Computed values

[ωB97M-V//ωB97X-D3(BJ)] gaseous AsMe(NEt2), name: (diethylamido)(methyl)arsenic (remark: not checked against measurements): adiabatic electron affinity = 0.71 eV
[DFT-LDA] 180°-rotated stack of monolayer CdCl2 on monolayer GaSe sliding from AbbA BaC registry to AbbA CbA registry, sites lettered from the bottom, anions in capitals, strained to a common lattice (remark: not checked against measurements): peak interlayer shear stress (out of AbbA BaC stacking) = 244 MPa
[HISS] S vacancy with added Cl near the interface of amorphous SiO2 on monolayer MoS2, 1.5 Å into the monolayer MoS2 from interface 1 (remark: one site in one model; shallow levels aren't counted): most stable charge state for E_F at the valence band maximum of monolayer MoS2 = 1 e, thermodynamically stable charge state q at E_F = E_c of monolayer MoS2 = -1 e
[r2SCAN meta-GGA] Nb4N3 [#139], molybdenum impurity atoms dissolved, rich limits set by the pure elements or spontaneous vacancies, ignoring other compounds (remark: not checked against measurements; this route is in doubt): equilibrium activation energy for diffusion by the interstitial mechanism, relative to its most stable site (Nb-rich limit) = 8.79 eV, equilibrium activation energy for diffusion by the interstitial mechanism, relative to its most stable site (N-rich limit) = 10.42 eV
[PBE0-D3(BJ) on r2SCAN+rVV10 geometries] Si32C16O48H32 model of organosilicate glass (SiCOH) in which one bridge in four is CH2, reaction Si-O + CH3OH → Si-OCH3 + H-O of one molecule with one Si-O bond, at one 1.64 Å bond picked for a low transition state, with the attacked Si bonded to 3 O and 1 C, and the leaving O to 2 Si at an angle of 131° to the bond (remark: not checked against measurements; the glass is a bond-switching model): energy of the unreacted molecule adjacent to the bond vs. the isolated molecule and guest-free glass = -0.60 eV
[r2SCAN + harmonic transition-state theory] Ge_2Si≡Ge• centre near the interface of SiO2 on relaxed Si0.25Ge0.75(001), 0.5 Å into the Si0.25Ge0.75 from interface 2, total charge 0, reaction: Ge• + HF → Ge-F + H (remark: one path at one site in one model; the released atom ends up bonded, not free; only H's modes are counted, with one too many at the saddle; no tunnelling; not checked against measurements): forward H/D kinetic isotope effect at 125 °C = 1.7, forward H/D kinetic isotope effect at 400 °C = 1.3, hydrogen/deuterium rate ratio of the back reaction at 125 °C = 0.8, hydrogen/deuterium rate ratio of the back reaction at 400 °C = 0.9
[r2SCAN+rVV10] α-cristobalite SiO2(101) surface with 4.9 single silanol groups per nm², band of the O-H stretch of weakly hydrogen-bonded OH bonded to Si (mixed with the O-H stretch of OH bonded to Si; the higher in wavenumber of 2 such; one mode per cell) at the reacting site after the step O-SiMe3* + AlMe3 → O-AlMe2* + SiMe4 (earlier: SiMe3(NMe2) binds at O-H and loses NMe2 as HNMe2), 1.6 nm² cell (remark: not checked against measurements; the product may have lower forms): IR intensity per cell with the field normal to the surface = 32 km/mol
[r2SCAN meta-GGA] amorphous In-Ga-Zn oxide (In:Ga:Zn = 2:1:2), O atom (bonded to 3 In and 1 Zn; 3.95 Å from the defect) at interstitial H (charge -1; as H on metal; nearest metals Zn at 1.6 Å, In at 1.9 Å, Ga at 3.4 Å, Zn at 3.5 Å and Zn at 3.5 Å) (remark: not checked against measurements; a learned potential made the glass; usually not the lowest form at this charge; without the cell's charged background, about 0.2 eV higher per unit of positive charge; with the core hole its sign may differ): O 1s binding energy shift without final-state effects, relative to the O average in the defect-free film = 0.08 eV, initial-state ΔBE(O 1s) vs. the same atom without the defect = -0.01 eV
[r2SCAN molecular dynamics] Si0.5Ge0.5(100)-(2×1):Cl surface with one Cl bonded to each dimer atom, one impact of a neutral 25 eV Ne atom, incident along the normal, aimed at a point 0.1 Å from the highest Si atom, on a line that passes 0.64 Å from Cl 1.9 Å above the top and 0.10 Å from Si at the top, slab at 0 K (remark: not checked against measurements; one trajectory, not a mean): final kinetic energy of the scattered Ne atom = 3.23 eV, fraction of incident energy retained by the reflected Ne = 12.9 %, angle of reflection θ_r of Ne relative to the normal = 53 °, change in flight direction of the Ne projectile on reflection = 127 °
[DFT-LDA] polar Pca2₁ HfO2 containing Be on 3.12% of cation sites together with compensating O-site vacancies on 1.56% of O sites, clamped to the polar phase's (111) plane at +2% biaxial strain, in its own lowest orientation, one quasi-random Hf31BeO63 cell (remark: not checked against measurements): ΔE relative to the polar Pca2_1 film = -0.2 meV per formula unit
[LAK with a full core hole on r2SCAN geometries] amorphous In-Ga-Zn oxide (In:Ga:Zn = 1:1:2), O atom (neighbours Ga at 1.83 Å (which has 4 O), Zn at 1.92 Å (4 O), Zn at 1.92 Å (4 O); 3.45 Å from the defect) at an O vacancy (charge +2; the missing O was bonded to 4 Zn; nearest metals Zn at 2.2 Å, Zn at 2.5 Å, Zn at 2.6 Å, Ga at 3.3 Å and Ga at 3.6 Å), 1 eV broadening, energy scale calibrated to ZnO's measured peak (remark: such values missed their lab check; a learned potential made the glass): photon energy at which the O K-edge absorption cross section first reaches 0.25 Mb = 532.08 eV, O K-edge XAS intensity-weighted average energy (IWAE, 528–548 eV) = 538.58 eV, O K-edge XANES peak energy (peak 1 of 2) = 534.8 eV, E_peak (O K-edge XAS, 2nd of 2 peaks) = 546.8 eV
[RPBE on rescaled rev-vdW-DF2 geometries] one Sc atom filling a single Pt vacancy 1.0 Å beneath the Si-terminated (011) facet of PtSi, axes b < a < c, Sc relaxes off the site (remark: the same calculation in rev-vdW-DF2 missed its lab check on pure metals): substitution energy of Sc for Pt relative to bulk Sc and bulk Pt = 0.10 eV, seg. energy (ref. like site at depth 4.0 Å, negative favors this site) = -0.40 eV
[rev-vdW-DF2//r2SCAN+rVV10] (111) face of β-PbF2, reaction Pb* + 2 F* + 2 HI(g) → Pb vacancy + PbI2(g) + 2 HF(g) at a top Pb atom (originally bonded to 7 F), 1.35 nm² cell (remark: r2SCAN+rVV10 missed its lab check on which materials etch; may include a rearrangement of the surface; the vacancy's form may be peculiar to r2SCAN+rVV10): overall reaction energy, normalized per atom removed = 2.01 eV
[r2SCAN+rVV10] wurtzite-phase Al0.67Sc0.33N(0001) layer between two platinum (111) contacts held at the same potential, 8 cation planes thick, ordered alloy with zigzag chains of the rarer cation, fcc Pt strained to fit the film, abrupt single-domain model, polarized from bottom to top, with one added H atom in the layer of cation plane 4 from the bottom, one per 55 Å², neutral cell, planes counted from the interface that the polarization points away from (remark: not checked against measurements): Fermi-level-referenced band shift from the defect at cation plane 7 = -0.27 eV, Fermi-level-referenced band shift from the defect at cation plane 8 = -0.12 eV
[PBEsol on HSE06 geometries] hexagonal La2O3 [#164], hydrogen–germanium complex (H(i)–Ge(La)), charge +1, spin 1/2, about Cs symmetry, nucleus: Ge with 4 O at 1.86 to 1.93 Å, part of the defect and with the most spin (remark: this charge is never the stable one): germanium-73 quadrupole coupling constant (QCC) = 20.7 MHz, net spin within the atom's Voronoi cell = 0.310 electrons
[TASK on r2SCAN+rVV10 geometries] polar o-phase (Pca21) Hf0.5Zr0.5O2 (001) layer between two grounded Si-terminated CoSi2 (001) contacts, 8 cation planes thick, ordered alloy, fluorite-type CoSi2 strained to fit the film, abrupt single-domain model, polarization counted from cubic fluorite, with 1/2 O removed and 1/2 N added for each outermost cation at its top interface, at the top electrode (remark: the same calculation in r2SCAN+rVV10 missed its lab check; the electrode is strained by up to 5.1%; includes any change in the interface's bonding): change in electron Schottky barrier height on polarization reversal (P away from minus toward the electrode) = -0.54 eV